Calculated properties

Formula	Space group	Theory	Result
Ga6MnTb2	Fm-3m, #225	r2SCAN meta-GGA	free-carrier plasma frequency 4.41 eV; r.m.s. Fermi speed 7.51 ×10⁵ m/s; ρ_0λ product 20.2 ×10⁻¹⁶ Ω m²; current spin polarization -18 %
ZnCu2Ir	P4/mmm, #123	r2SCAN meta-GGA	free-carrier plasma frequency 5.86 eV; r.m.s. Fermi speed 5.96 ×10⁵ m/s; ρ_0λ product 8.91 ×10⁻¹⁶ Ω m²; lowest plasma frequency ω_p 5.77 eV; largest principal plasma frequency 6.03 eV; resistivity scaling figure of merit ρλ for the best axis 8.42 ×10⁻¹⁶ Ω m²